Computed values

Within HSE06-D3(BJ)//r2SCAN+rVV10 with a CCSD(T) cluster correction, the etch step (*O)3Si(NH2) + HF(g) + H2O(g) → (*O)3SiF + H2O(g) + NH3(g) (HF replacing NH2, with H2O as the proton's relay) on α-cristobalite SiO2(101) surface with 4.9 single silanols/nm² (1.63 nm² cell) (remark: r2SCAN+rVV10 missed its lab check on barriers) is found to have an activation energy from the adsorbed state of 0.66 eV, a barrier height relative to the separated reactants of -0.53 eV, a reverse barrier height measured from the adsorbed product state of 1.25 eV and a max(E_later − E_earlier) over all pairs of states on the reaction pathway, desorption included of 1.17 eV.

Within HSE06-D3(BJ)//r2SCAN+rVV10 with a CCSD(T) cluster correction, the reaction SiH3Cl(g) → SiH2Cl* + H* (dissociative adsorption) at the two atoms of one dimer (bare Si and bare Si) on Si(001)-(2×1):H surface, apart from the reacting sites (2.36 nm² cell) (remark: r2SCAN+rVV10 missed its lab check on barriers) is found to have an activation energy from the adsorbed state of 0.13 eV, a transition state energy with respect to the isolated reactants of -0.21 eV and a reverse barrier of 2.22 eV.

The reaction SiMe2(NMe2)2 → SiMe2(NMe2)* + NMe2* (SiMe2(NMe2)2 = bis(dimethylamino)dimethylsilane) on OH-terminated amorphous HfO2 (6.7 OH nm⁻²) (1.19 nm² cell) was studied in rev-vdW-DF2//r2SCAN+rVV10 (remark: r2SCAN+rVV10 missed its lab check on barriers; one patch of a glass that a learned potential made), where its activation barrier from the adsorbed state equals 1.32 eV and its TS energy relative to separated reactants equals 0.37 eV.

Within RPBE//r2SCAN+rVV10, the etch step *NH + HBr(g) → Br (on 1 Si) + *NH-H (HBr splitting its H-Br bond; once the site has reacted with 1 HBr) on β-Si3N4(10-10) (clean surface) (1.32 nm² cell) (remark: not checked against measurements; a barrierless path may exist) is found to have an activation energy from the adsorbed state of 0.08 eV and a barrier height relative to the separated reactants of -0.01 eV.

Within r2SCAN+rVV10, the reaction O-H* + Hf(MeCp)2Me2 → O-Hf(MeCp)Me2* + MeCpH (Hf(MeCp)2Me2 = dimethylbis(methylcyclopentadienyl)hafnium) on amorphous Al2O3 with 7.2 OH per nm² (2.22 nm² cell) (remark: this method missed its lab check on barriers; includes a surface proton's move; one patch of a glass that a learned potential made; the slab has a lower form) is found to have an activation barrier from the adsorbed state of 0.86 eV.

Within HSE06-D3(BJ)//r2SCAN+rVV10, the reaction H* + H* → H2(g) (recombinative desorption) at neighbouring atoms of two dimers in one row (Ge-H and Ge-H) on fully strained Si0.5Ge0.5(001)-(2×1) on the Si lattice, H-covered, in-plane strain −2.0% (2.36 nm² cell) (remark: r2SCAN+rVV10 missed its lab check on barriers; no saddle was found; one random arrangement of the alloy) is found to have an activation energy barrier (Ea) of 1.81 eV.

Within r2SCAN+rVV10, the reaction [C6H5N]H* + Ru(EtCp)(dmpd) → [C6H5N]Ru(EtCp)* + Hdmpd (Ru(EtCp)(dmpd) = (2,4-dimethylpentadienyl)(ethylcyclopentadienyl)ruthenium) at a full inhibitor layer of aniline (bound by aniline → C6H6N* + ½ H2; 4.5 per nm²), less one molecule per cell, on bare TiN(100) (1.78 nm² cell) (remark: not checked against measurements; from a constrained structure, not a true saddle; its electronic state is in doubt) is found to have an activation barrier from the adsorbed state of 4.93 eV.

Within rev-vdW-DF2//r2SCAN+rVV10, the reaction SiH3* → SiH* + H2(g) (elimination from an adsorbed fragment; the group's H leaves with one of its own H atoms) at two bonded surface atoms (Ge-SiH3 and Ge-H) on otherwise H-saturated Ge(110) (1.36 nm² cell) (remark: not checked against measurements; the saddle covers only part of the step) is found to have an activation energy barrier (Ea) of 2.03 eV and an activation energy of the reverse reaction starting from the adsorbed products of 0.48 eV.

Within optB88-vdW//r2SCAN+rVV10, the reaction Mo(C6H6)2 → Mo(C6H6)* + C6H6 on Cu2O(100) model of the Cu native oxide, with 5.6 bridging OH sites per nm² (1.43 nm² cell) (remark: r2SCAN+rVV10 missed its lab check on barriers; a higher saddle may lie on the way; a lower path may exist; an unconfirmed saddle; its electronic state is in doubt) is found to have an activation barrier from the adsorbed state of 1.56 eV.

The reaction SiMe2(nBu)(NMe2) → C8H20NSi* + H* (by C-H scission; SiMe2(nBu)(NMe2) = butyl(dimethylamino)dimethylsilane) on bare W(110) (1.13 nm² cell) was studied in r2SCAN+rVV10 (remark: this method missed its lab check on barriers; crowded by its periodic images), where its activation barrier from the adsorbed state equals 0.29 eV and its TS energy relative to separated reactants equals -1.43 eV.

Within HSE06-D3(BJ)//r2SCAN+rVV10, the ligand transfer O* + NbCl5 → O-NbCl4* + Cl*, which hands Cl to a top Mo atom (originally bonded to 6 O) on unmodified α-MoO3(010) surface (1.29 nm² cell) (remark: not checked against measurements; no saddle was found; the slab may be too thin) is found to have an activation energy from the adsorbed state of 1.12 eV and an effective activation energy Ea,eff (largest uphill climb from any state to a later one) of 1.12 eV.

Within HSE06-D3(BJ)//r2SCAN+rVV10, the reaction NH2* + AcOH → OAc* + NH3 (AcOH = acetic acid) on NH2/NH3-terminated AlN(0001), with NH2 on 3/4 and NH3 on 1/4 of the topmost Al atoms (1.00 nm² cell) (remark: r2SCAN+rVV10 missed its lab check on barriers; a lower path may exist; the polar slab has an unscreened field) is found to have an activation barrier from the adsorbed state of 2.85 eV, a TS energy relative to separated reactants of 2.27 eV and a largest barrier from a minimum on the path itself of 2.97 eV.

Within RPBE//r2SCAN+rVV10, the ligand transfer F* + HCl → Cl* + HF, which hands Cl to a top Zr atom (originally bonded to 6 F) on ZrF4 (β polymorph), (-111) surface (1.80 nm² cell) (remark: r2SCAN+rVV10 missed its lab check on barriers) is found to have an activation energy from the adsorbed state of 0.52 eV, a TS energy relative to separated reactants of 0.63 eV, an Ea,rev (from the adsorbed products) of 0.09 eV and a largest cumulative energy rise from any state to a later one on the reaction and desorption pathway of 0.63 eV.

The reaction CH3* + H* → CH4(g) (recombinative desorption) at an adatom and the nearest rest atom (N-CH3 and Ga-H) on GaN(0001)-2x2 (N adatoms, otherwise H-covered) (1.05 nm² cell) was studied in rev-vdW-DF2//r2SCAN+rVV10 (remark: r2SCAN+rVV10 missed its lab check on barriers; a spin crossing wasn't calculated; its electronic state is in doubt), where its activation energy barrier (Ea) equals 3.84 eV and its activation energy of the reverse reaction starting from the adsorbed products equals 2.28 eV.

The reaction Si-O + NH3 → Si-NH2 + H-O of one molecule with one Si-O bond in amorphous phase of Si2N2O (at one 1.64 Å bond picked as typical, with the attacked Si bonded to 1 O and 3 N, and the leaving O to 2 Si at an angle of 114° to the bond) was studied in r2SCAN on r2SCAN+rVV10 geometries (remark: barely checked against measurements; a learned potential made the glass; other bonds change too; probably about 0.2 eV too low, to judge by coupled cluster on molecules; includes the molecule's move from another atom, where it may react more easily; the attacked bond doesn't fully break), where its barrier to reaction from the molecule's energetically most favourable state beside the bond equals 2.49 eV.

Within RPBE//r2SCAN+rVV10, the reaction N (adatom) + Ge (top layer) → N (top layer) + Ge (adatom) (an adatom's exchange into the top layer) on clean Ge(001)-2×1 (2.56 nm² cell) (remark: not checked against measurements; its electronic state is in doubt) is found to have an activation energy from an intermediate of 0.25 eV, a reverse barrier height with respect to an intermediate of 0.37 eV and a maximum uphill energy along the reaction pathway, from any state to any later one of 0.32 eV.